Computed values

amorphous AlNbO4 on 4H-SiC by dielectric-dependent PBE0 (remark: a learned potential made the glass) → calculated energy gap of the insulator 5.87 eV
monolayer WSSe (S side down) on NiSi2(110) by r2SCAN+rVV10 → unrelaxed work of separation W<sub>sep</sub> 0.355 J/m2, interlayer spacing at the contact 3.28 Å, work function Φ of the contact 5.03 eV, VL shift on addition of the two-dimensional layer -0.805 eV
ZrO<sub>2</sub> (101) (P4<sub>2</sub>/nmc)/LuTaO<sub>4</sub> (11-1) (P2/c) stack by r2SCAN+rVV10 with HSE06 band edges → VBM of ZrO<sub>2</sub> relative to LuTaO<sub>4</sub> -0.0782 eV, CBM of ZrO<sub>2</sub> relative to LuTaO<sub>4</sub> -0.0936 eV
MoSSe on phosphorene by r2SCAN+rVV10 with HSE06 band edges (remark: this method failed a lab check: barrier for holes) → VBM of phosphorene relative to MoSSe 0.206 eV
GaSb (110) (F-43m) deposited on CaF<sub>2</sub> (110) (Fm-3m) by r2SCAN+rVV10 → work of separation 0.319 J/m2, shortest interatomic distance across the interface 1.89 Å, interface dipole potential 1.51 eV
Mg<sub>2</sub>GeO<sub>4</sub> (110) (Fd-3m)/NaLuS<sub>2</sub> (10-14) (R-3m) stack by r2SCAN+rVV10 with HSE06 band edges → VBM of Mg<sub>2</sub>GeO<sub>4</sub> relative to NaLuS<sub>2</sub> -2.62 eV, CBM of Mg<sub>2</sub>GeO<sub>4</sub> relative to NaLuS<sub>2</sub> -0.623 eV
Ag (100) (Fm-3m) deposited on CsH (100) (Fm-3m) by r2SCAN+rVV10 (remark: this method failed a lab check: work of separation) → work of separation 0.516 J/m2
P-1 CaGe2O5(010) on I4/mmm Ba2ZnN2(110) by r2SCAN+rVV10 → work of separation 1.10 J/m2, shortest interatomic distance across the interface 1.90 Å, interface dipole potential 1.71 eV
WB (112) (I4<sub>1</sub>/amd) deposited on Gd<sub>2</sub>BiO<sub>2</sub> (001) (I4/mmm) by r2SCAN+rVV10 → work of separation 2.91 J/m2, shortest interatomic distance across the interface 2.63 Å, work function of WB minus that of Gd<sub>2</sub>BiO<sub>2</sub> 0.791 eV
Sc<sub>3</sub>SiTe<sub>2</sub> (C2/m, no. 12) by r2SCAN+rVV10 → W<sub>adh</sub> with MgO(001) (DFT, r²SCAN+rVV10) 0.72 J/m2
TlCl (100) (Pm-3m) deposited on Ta<sub>3</sub>N<sub>5</sub> (110) (Cmcm) by r2SCAN+rVV10 → work of separation 0.504 J/m2, shortest interatomic distance across the interface 2.47 Å, interface dipole potential -0.997 eV
I4/mmm Bi2O2Se(112) on C2/m Ca3V2O8(100) by r2SCAN+rVV10 → work of separation 1.18 J/m2, shortest interatomic distance across the interface 2.35 Å, interface dipole potential -0.470 eV
ThO<sub>2</sub> (111) (Fm-3m) deposited on TlErS<sub>2</sub> (0001) (R-3m) by r2SCAN+rVV10 → work of separation 0.271 J/m2, shortest interatomic distance across the interface 3.48 Å, interface dipole potential 0.266 eV
Ibam Ba2ZnSb2(011) on R-3m RbSmO2(10-14), fit 2 by r2SCAN+rVV10 with HSE06 band edges (remark: 4f levels left out) → VBM of Ba<sub>2</sub>ZnSb<sub>2</sub> relative to RbSmO<sub>2</sub> 1.88 eV, CBM of Ba<sub>2</sub>ZnSb<sub>2</sub> relative to RbSmO<sub>2</sub> -2.39 eV
Sr<sub>3</sub>(AsO<sub>4</sub>)<sub>2</sub> (R-3m, no. 166) by r2SCAN+rVV10 → heat of formation -2.6 eV/atom [measured: formation enthalpy -3317.1 kJ/mol (298 K)]
ScB<sub>12</sub> (111) (Fm-3m) on a GeS (100) (Pnma) substrate, fit 2 by r2SCAN+rVV10 with HSE06 band edges (remark: this method failed a lab check: a barrier's change between two metals on one substrate) → Schottky barrier Φ<sub>n</sub> 0.237 eV, Schottky barrier Φ<sub>p</sub> 1.45 eV
BaTiO<sub>3</sub> (100) (Amm2)/Cs<sub>2</sub>O (10-14) (R-3m) stack by r2SCAN+rVV10 with HSE06 band edges → VBM of BaTiO<sub>3</sub> relative to Cs<sub>2</sub>O -1.09 eV, CBM of BaTiO<sub>3</sub> relative to Cs<sub>2</sub>O 0.162 eV
Fm-3m TiN(100) on R-3m RbDyS2(10-14) by r2SCAN+rVV10 → shortest interatomic distance across the interface 2.48 Å, interface dipole potential 0.292 eV
m-ZrO<sub>2</sub> by r2SCAN → modulus of elasticity in shear 92 GPa, Young's modulus 236 GPa [measured: shear modulus 97 GPa (monoclinic, polycrystal, extrapolated to zero porosity), Young's modulus 244 GPa (monoclinic, polycrystal, extrapolated to zero porosity)]
Ge<sub>2</sub>Sb<sub>2</sub>Te<sub>5</sub> (0001) (P-3m1)/KPrS<sub>2</sub> (0001) (R-3m) stack by r2SCAN+rVV10 with HSE06 band edges (remark: 4f levels left out) → VBM of Ge<sub>2</sub>Sb<sub>2</sub>Te<sub>5</sub> relative to KPrS<sub>2</sub> -0.243 eV, CBM of Ge<sub>2</sub>Sb<sub>2</sub>Te<sub>5</sub> relative to KPrS<sub>2</sub> -2.99 eV
FeP<sub>2</sub> (101) (Pnnm)/LaOBr (001) (P4/nmm) stack by r2SCAN+rVV10 with HSE06 band edges → VBM of FeP<sub>2</sub> relative to LaOBr 2.47 eV, CBM of FeP<sub>2</sub> relative to LaOBr -0.941 eV
P42/mnm ZnF2(101) on P42/mnm TiO2(101), fit 2 by r2SCAN+rVV10 → work of separation 2.19 J/m2, shortest interatomic distance across the interface 2.02 Å, interface dipole potential 0.908 eV
Re (10-11) (P6<sub>3</sub>/mmc) deposited on SrAl<sub>4</sub>O<sub>7</sub> (110) (C2/c), fit 2 by r2SCAN+rVV10 → shortest interatomic distance across the interface 1.95 Å, interface dipole potential 2.18 eV
AgInSe<sub>2</sub> (110) (I-42d) deposited on SiO<sub>2</sub> (01-11) (P3<sub>2</sub>21), fit 2 by r2SCAN+rVV10 → work of separation 0.314 J/m2, shortest interatomic distance across the interface 2.01 Å, interface dipole potential -0.0956 eV
GaN–a-Al<sub>0.8</sub>Ga<sub>0.2</sub>O<sub>1.5</sub> interface by r2SCAN (remark: a learned potential made the glass) → gate dielectric density 3.29 g/cm³, optical permittivity of the dielectric 2.74
I41md NbP(101) on R-3m CuCrO2(11-20) by r2SCAN+rVV10 with HSE06 band edges (remark: this method failed a lab check: a barrier's change between two metals on one substrate) → Schottky barrier Φ<sub>n</sub> 1.75 eV, Schottky barrier Φ<sub>p</sub> 1.51 eV
Ir<sub>3</sub>Ru/a-Al<sub>2</sub>O<sub>3</sub> interface by r2SCAN (remark: a learned potential made the glass) → vacuum work function of the electrode cleaved from the insulator 4.95 eV, unrelaxed work of separation 1.55 J/m2
AlGaN<sub>2</sub> (100) (Pmc2<sub>1</sub>) [wurtzite (11-20)] deposited on LaAlO<sub>3</sub> (100) (Pm-3m) by r2SCAN+rVV10 → work of separation 3.11 J/m2, shortest interatomic distance across the interface 1.84 Å, interface dipole potential 1.48 eV
Al (100) (Fm-3m) deposited on SnO (001) (P4/nmm) by r2SCAN+rVV10 (remark: this method failed a lab check: work of separation) → work of separation 0.553 J/m2
R-3m RbSmSe2(10-14) on Fd-3m Ge(100) by r2SCAN+rVV10 with HSE06 band edges (remark: 4f levels left out) → VBM of RbSmSe<sub>2</sub> relative to Ge -1.59 eV, CBM of RbSmSe<sub>2</sub> relative to Ge 0.255 eV
Bi<sub>2</sub>O<sub>3</sub> (010) (P2<sub>1</sub>/c)/Ca<sub>2</sub>SnO<sub>4</sub> (010) (Pbam) stack by r2SCAN+rVV10 with HSE06 band edges → VBM of Bi<sub>2</sub>O<sub>3</sub> relative to Ca<sub>2</sub>SnO<sub>4</sub> 0.709 eV, CBM of Bi<sub>2</sub>O<sub>3</sub> relative to Ca<sub>2</sub>SnO<sub>4</sub> -0.706 eV
Pb (111) (Fm-3m) deposited on SrMg<sub>2</sub>Sb<sub>2</sub> (0001) (P-3m1) by r2SCAN+rVV10 → shortest interatomic distance across the interface 3.01 Å, interface dipole potential 0.178 eV